Calculated properties

1. Si: silicon with 2 B added and 3 Si removed, in charge state −2, structure 606e9c: PBEsol net change in energy since the start -0.40 eV